| crystal | system | functional | remark | adatom detachment energy (one atom, final state an isolated adatom) [eV] |
|---|---|---|---|---|
| 5-atom Fe cluster on the bare GaN(10-10) surface | lowest form found, unreacted with the surface | rev-vdW-DF2 | the same calculation in r2SCAN+rVV10 missed its lab check; the intact adatom is only metastable; rests on an intact structure that is metastable against reacting with the surface | 1.68 |
| Co_5/β-Si3N4(10-10) with surface NH2 and NH densities of 4.5 and 4.5 nm⁻², respectively | lowest form found, unreacted with the surface | r2SCAN+rVV10 | this method missed its lab check; may include a change of the surface itself; an atom lies within the surface; rests on an intact structure that is metastable against reacting with the surface; the program warned about an electronic state | 2.11 |